Calculated properties

| compound | symmetry | functional | remark | formation energy from the elements [eV per atom] | experiment |
|---|---|---|---|---|---|
| rhombohedral BiSnSbTe4 | No. 160 | optB86b-vdW | - | -0.22 | - |
| monoclinic MoHfO4 | No. 7 | WC | doubtful: it includes the strain energy of another functional's geometry | -2.64 | - |
| Ge4Si | C2/m | PET-OMat-S (machine-learned potential) | - | 0.01 | - |
| orthorhombic Ga10Ni2ScY | No. 47 | DFT-LDA | - | -0.51 | - |
| tetragonal ScYN2 | No. 123 | SevenNet-0 (machine-learned potential) | - | -1.78 | - |
| wurtzite zinc telluride | No. 186 | DFT (PBE) | - | -0.46 | ZnTe (zincblende, F-43m): formation enthalpy = -119.2 kJ/mol (298 K) |
| orthorhombic WVCN | No. 25 | DFT-LDA | doubtful: it includes the strain energy of another functional's geometry | -0.73 | - |
| tetragonal germania | No. 119 | r2SCAN meta-GGA | doubtful: it includes the strain energy of another functional's geometry | -1.72 | GeO2 (phase not stated): formation enthalpy = -580 kJ/mol (298 K) |
| orthorhombic AlGa2In3Sb6 | No. 21 | DFT (PBEsol) | - | -0.08 | - |
| rhombohedral YZr2 | No. 166 | PET-MAD-S 1.6 (machine-learned potential) | - | 0.08 | - |
| tetragonal ordered Sr0.5Ca0.5SnO3 | No. 123 | DFT (PBEsol) | - | -2.25 | - |
| orthorhombic VLiK2S4 | No. 70 | r2SCAN meta-GGA | - | -1.38 | - |